Computed values

Q: What does r2SCAN give for the LaSn3/AlAs(110) metal-semiconductor junction?
A: The interfacial energy σ is 0.48 J m⁻².

Q: What does r2SCAN+rVV10 with HSE06 band edges give for PtS2 on ZrNBr?
A: The conduction band offset (top layer relative to the bottom layer) is 0.165 eV.

Task: estimate the HSE06 with r2SCAN's spin-orbit shift result for monolayer W0.75Mo0.25S2 stacked on monolayer MoSi2N4.
Answer: computed band gap Eg of the bottom layer 2.396 eV and computed band gap Eg of the top layer 2.048 eV

Q: What does r2SCAN+rVV10 with HSE06 band edges give for a Ba(110) coating on SrHfO3(001)?
A: The n-type barrier height is 0.94 eV.

Q: What does HSE06+SOC give for the Cd0.5625Hg0.4375S/Cd0.375Hg0.625S heterojunction, (001) orientation, at the in-plane lattice constant of InP?
A: The conduction band offset (second layer relative to the first layer) is -0.208 eV, the valence band offset (first layer relative to the second layer) is -0.134 eV, the computed band gap Eg of the first layer is 1.268 eV and the computed band gap Eg of the second layer is 0.926 eV.

Task: estimate the r2SCAN+rVV10 result for P-3m1 SrZn2P2(0001) on C2/c Y2SiO5(10-1).
Answer: work of separation 0.75 J m⁻², shortest distance across the interface 2.00 Å and dipole-induced potential shift at the interface 0.32 eV

Task: estimate the r2SCAN+rVV10 with HSE06 band edges result for bcc Ta(100) on tetragonal ZnP2(001) (remark: this method failed a lab check: a barrier's change between two metals on one substrate).
Answer: n-type barrier height 0.98 eV and p-type barrier height 1.14 eV

Q: What does r2SCAN+rVV10 give for A15 Cr3Si(100) on top of tetragonal Li2CN2(213) (remark: this method failed a lab check: work of separation)?
A: The work of separation is 1.21 J m⁻².

Task: estimate the r2SCAN+rVV10 with HSE06 band edges result for a TaN(100) contact to monolayer phosphorene (remark: the sheet didn't stay whole; this method failed a lab check: a barrier's change between two contacts, against spectra).
Answer: n-type barrier height 0.387 eV and p-type barrier height 1.13 eV

Q: What does r2SCAN with hybrid band edges give for the Be0.6Nb0.4O1.6/GaN interface (remark: a learned potential made the glass)?
A: The valence band discontinuity (hole barrier) is 1.421 eV.

Q: What does r2SCAN give for the YTe/H-terminated diamond(110) metal-semiconductor junction?
A: The interfacial energy σ is -0.81 J m⁻².

Q: What does r2SCAN+rVV10 give for a Cu3Au(111) contact to monolayer PbI2?
A: The energy per unit area to separate the interface into unrelaxed slabs is 0.399 J m⁻², the vertical separation dz at the interface is 3.006 Å, the work function Φ of the contact is 5.000 eV and the sheet-induced vacuum level shift is -0.897 eV.

Q: What does r2SCAN give for largely disordered LaPt in contact with ZrO2, interfacial oxygen 7 nm⁻² (remark: a learned potential made the glass; this method failed its lab check)?
A: The metal gate effective work function is 3.770 eV.

Task: estimate the r2SCAN+rVV10 result for monolayer SnS stacked on monolayer In2Se3-tet.
Answer: areal binding energy 15.03 meV/Å², interfacial distance 3.415 Å and interface dipole (ID) 0.005 eV

Task: estimate the HSE06+SOC result for the ZnO/Zn0.875Mg0.125O heterojunction, (0001) orientation, at the in-plane lattice constant of ZnO (remark: this method failed a lab check: barrier for holes).
Answer: valence band offset (first layer relative to the second layer) 0.104 eV

Q: What does r2SCAN+rVV10 give for hexagonal YCu5(10-10) on top of trigonal Sm2O2S(01-11) (remark: this method failed a lab check: work of separation)?
A: The work of separation is 1.37 J m⁻².